DFT results

transition state for diffusion of B into the Si-terminated tetragonal MoSi2(112) surface, 1.2 B atoms/nm², between its most stable site on the surface and that up to 2.15 Å deep by rev-vdW-DF2 => largest host-lattice atomic displacement u_max 0.90 Å, energy cost of distorting the host lattice 1.09 eV
subsurface nitrogen occupying an interstitial position in Ir(111), the most weakly bound atom of an adsorbed layer of 10.3 N atoms/nm² (6 per cell), with the others left on the surface, most stable site up to 2.15 Å deep by rev-vdW-DF2 => Δr_max of the host atoms (due to all N in the cell) 0.72 Å, substrate deformation energy per supercell caused by all its N atoms 2.82 eV
saddle point for N migration into the Al/Sc-terminated (111) surface of Al3Sc, the most weakly bound atom of an adsorbed layer of 4.6 N atoms/nm² (4 per cell), with the others left on the surface, between its most stable site up to 2.15 Å deep and that 2.15 to 4.3 Å deep by rev-vdW-DF2 => Δr_max of the host atoms (due to all N in the cell) 0.75 Å, substrate deformation energy per supercell caused by all its N atoms 1.47 eV